First-principles data

With r²SCAN+rVV10 shifted to the HSE06 gap, we obtain for TlThCl$_5$ [Immm] an index of refraction for a-polarized light (589 nm) of 1.71, a b-axis refractive index at 589 nm of 1.72 and a real part of the refractive index for E ∥ c at 589 nm of 1.76.
Calculations on Sr2CuF8 [P-1] with r2SCAN yield a hole effective density of states (Nv) at 300 K of 5.1e+20 cm^-3, an energy separation to the next valence band of the same spin of 0.17 eV and an energy distance to the opposite-spin VBM of 0.10 eV.
With r²SCAN+rVV10, we obtain for Ba$_3$In$_2$Sb$_4$ [Pnnm] an effective hole mass along the crystallographic c axis of 0.16 mₑ, a hole effective mass along b of 0.42 mₑ and an effective hole mass parallel to a of 2.2 mₑ.
Calculations on CrOCl [Pmmn] with r²SCAN+U+rVV10 yield an effective mass of electrons of 1.90 mₑ.
Calculations on SrCaCuGe$_2$Si [Fmmm] with r2SCAN yield a V/N of 22.2 Å³/atom.
With r2SCAN, we obtain for Ca$_2$MgAg$_3$Zn$_4$ [P$\bar{4}$m2] a ΔH$_f$ of -0.20 eV/atom.
Calculations on ErI$_3$ (erbium iodide) [C2/m] with r²SCAN+rVV10 yield an electron effective mass m* (in-plane) of 0.71 mₑ, a density-of-states mass of conduction electrons of 1.0 mₑ, an effective DOS N$_c$ (T = 300 K) of 2.5e+19 cm^-3, a splitting between the lowest and second-lowest conduction bands of 0.26 eV, a valence-band hole effective mass of 1.3 mₑ and an effective mass of holes within the layers of 2.1 mₑ.
Calculations on Nb$_6$VCu [I4/mmm] with r2SCAN yield a V/N of 16.8 Å³/atom.
With r2SCAN, we obtain for Y3Ru4Al12 [P63/mmc] an electric field gradient V$_{zz}$ at Y of 6.70 ×10²¹ V/m² and an asymmetry parameter η of the Y EFG tensor of 0.13.
With r2SCAN, we obtain for Y$_3$Zn$_9$Ga$_2$ [Immm] a reflectivity at 450 nm of 55 %, a reflectivity at 550 nm of 57 %, a reflectivity at 633 nm of 61 % and a reflectivity at 650 nm of 62 %.
Calculations on Li$_8$PbSn$_2$ [R$\bar{3}$m] with r2SCAN yield a shortest Li–Li bond length of 2.80 Å, a first-neighbor distance r(Li–Pb) of 2.81 Å and a shortest Sn–Sn bond length of 2.87 Å.
With HSE06, we obtain for C10H12ClNO3 [P21] a computed E$_g$ of 4.75 eV.
With r2SCAN, we obtain for LiN$_2$HO$_6$ [C2/c] a ΔE(VB1–VB2) of 0.00 eV.
Calculations on Ni$_3$PdSe$_8$ [C2/m] with r²SCAN+rVV10 yield a N(E$_F$) of 0.32 per eV per atom.
Calculations on C$_{20}$H$_{22}$Cl$_2$CuN$_2$O$_2$ [P$\bar{1}$] with r²SCAN+rVV10 shifted to the HSE06 gap yield a n(589 nm) at 32° from the a axis of 1.56, a refractive index at 589 nm for light polarized at 61° to b of 1.89 and a n at 589 nm along the indicatrix axis 25° from the crystallographic c axis of 2.11.
With r2SCAN, we obtain for BaIn$_2$Sn$_3$ [P6/mmm] a ρλ along the worst axis of 15.6 ×10⁻¹⁶ Ω m².
Calculations on Ba$_4$Mg$_3$Ag$_2$ [C2/m] with r2SCAN yield a relative change in magnetic moment per unit volumetric strain, (dM/M)/(dV/V) of 1.40 and a bulk modulus −V(∂P/∂V) of 15.8 GPa.
Calculations on RbGa$_3$I$_4$ [Cmmm] with r²SCAN+rVV10 yield an average QTAIM charge of Rb of 0.80 e, an average QTAIM charge of Ga of 0.57 e and an average QTAIM charge of I of -0.62 e.
Calculations on LiBaAgAs$_2$ [I$\bar{4}$m2] with r2SCAN yield an ε′(633 nm) of 10 and an imaginary relative permittivity (2nk) at 633 nm of 11.
Calculations on Sc$_{10}$Ge$_3$Te$_3$ [P$\bar{6}$2m] with r2SCAN yield a modulus of rigidity of 50.3 GPa, a Young's modulus of 125 GPa, a transverse contraction ratio of 0.24, a calculated density of 5.11 g/cc, a bulk modulus −V(∂P/∂V) of 81.2 GPa and an A^U of 0.09.
Calculations on Y2PtCu [Pmc21] with r2SCAN yield a partial DOS of Y 4d states at E$_F$ per eV and Y atom of 0.81, a partial DOS of Pt 5d states at E$_F$ per eV and Pt atom of 0.11 and a partial DOS of Cu 3d states at E$_F$ per eV and Cu atom of 0.056.
With r2SCAN, we obtain for PdInSb [F$\bar{4}$3m] an average QTAIM charge of Pd of -0.68 e, an average QTAIM charge of In of 0.65 e and an average QTAIM charge of Sb of 0.03 e.
Calculations on YP$_7$ [P2$_1$/c] with r2SCAN yield a CB effective mass m$_e$* at 10° from the a* direction of 0.36 mₑ, an electron effective mass along a direction 10° from [001] of 2.4 mₑ and a m$_e$* along b of 3.6 mₑ.
With r2SCAN, we obtain for BaBi$_2$Mo$_4$O$_{16}$ [C2/c] a first-neighbor distance r(Mo–O) of 1.71 Å, a first-neighbor distance r(Bi–O) of 2.27 Å and a first-neighbor distance r(Ba–O) of 2.69 Å.
Calculations on Na$_2$AmO$_3$ [C2/c] with r2SCAN yield a size of the spin moment per americium atom with spin-orbit interaction included of 4.45 μ_B and a total spin magnetic moment with spin-orbit coupling of 4.84 μB per formula unit.
Calculations on K$_2$Zn$_3$SnP$_4$ [Cm] with r2SCAN yield an electric field gradient V$_{zz}$ at Sn of -5.88 ×10²¹ V/m² and an asymmetry parameter η of the Sn EFG tensor of 0.06.
Calculations on ScIrIn [P-62m] with r2SCAN yield a mean interband ε″ (800–2500 nm) of 29.
With r²SCAN+SOC, we obtain for Ca$_2$YW$_2$O$_8$(AsO$_4$) [I4$_1$/a] a hole-band spin splitting of 0.00 meV, a coefficient α of the SOC-induced valence-band spin splitting of 0.00 eV Å, a conduction band spin-splitting energy of 0.00 meV and a conduction-band spin-splitting constant α of 0.00 eV Å.
Calculations on NbVSe5 [P21/m] with r²SCAN+rVV10 yield a current spin polarization of 11 %.
Calculations on Sr$_2$Pt$_6$SbAs [Pmmn] with r2SCAN yield a computed E$_g$ of 0.00 eV.
Calculations on CrRu$_4$Al$_3$ [P4/mmm] with r2SCAN yield a mean Cr spin magnetic moment including the spin polarization it induces of 1.39 μ_B.
Calculations on BaCO$_3$ (barium carbonate) [C2/m] with r²SCAN shifted to the HSE06 gap yield a long-wavelength refractive index of 1.64, an electronic part of the relative permittivity (ε$_{el}$) of 2.68, a 589 nm refractive index of 1.65, a long-wavelength refractive-index anisotropy of 0.155, a Δn(589 nm) of 0.164 and an Abbe number of 63. When BaCO3 (Pnma) is measured, the refractive index is 1.6 (pigment). When BaCO3 (witherite, Pnma) is measured, the size of the birefringence is 0.148 (single crystal, at 589 nm).